Q: What does r²SCAN+rVV10 give for substitutional zinc on the magnesium site in AlB2-type magnesium diboride (substituted fraction x = 1/24)?
A: The substitutional energy is 1.34 eV.

Q: What does DFT-HSE06 give for substitutional nickel on the cobalt site (next to 5 Hf and 2 Zr) in Co2Hf3Zr in Pmc21 (substituted fraction x = 1/8) (remark: doubtful: it includes the strain energy of another functional's geometry)?
A: The substitutional energy is -0.66 eV.

Q: What does DFT-r2SCAN give for substitutional arsenic on the sulfur site in 2H-niobium disulphide in P63/mmc (substituted fraction x = 1/16) (remark: doubtful: it includes the strain energy of another functional's geometry)?
A: The substitutional energy is 1.90 eV.

Q: What does r²SCAN+SOC give for substitutional carbon on the phosphorus site (site 1 of 2) in In2NP in P3m1 (substituted fraction x = 1/8) (remark: doubtful: it includes the strain energy of another functional's geometry)?
A: The substitutional energy is 2.38 eV.

Task: estimate the DFT-PBEsol result for substitutional germanium on the nickel site in L12 FeNi3 in Pm-3m (substituted fraction x = 1/24).
Answer: substitutional energy -0.19 eV

Q: What does DFT-PBEsol give for substitutional silver on the rhodium site in FeMgPtRh in F-43m (substituted fraction x = 1/8)?
A: The substitutional energy is 0.83 eV.

Q: What does DFT (LDA) give for Cd substituting for Ga (site 4 of 4) in Ga2AsSb in P1 (1 in 16) (remark: doubtful: it includes the strain energy of another functional's geometry)?
A: The substitutional energy is 0.90 eV.

Q: What does SCAN+rVV10 give for substitutional gold on the cadmium site in As4BeCdSi2 in I-4 (substituted fraction x = 1/4)?
A: The substitutional energy is 0.55 eV.

Q: What does DFT-PBEsol give for substitutional vanadium on the tungsten site in MoP3TaW in R3 (substituted fraction x = 1/4)?
A: The substitutional energy is -0.82 eV.

Q: What does DFT-r2SCAN give for In substituting for Ga in Mn2Ir2Co2GaSi in P-4m2 (1 in 4)?
A: The substitutional energy is 1.09 eV.

Q: What does DFT-PBEsol give for substitutional antimony on the silicon site (6-fold site) in SiTaTi in P31m (substituted fraction x = 1/9)?
A: The substitutional energy is 2.07 eV.

Task: estimate the DFT-r2SCAN result for substitutional mercury on the indium site (site 1 of 3) in In8La2Rh in Cmmm (substituted fraction x = 1/24).
Answer: substitutional energy 0.17 eV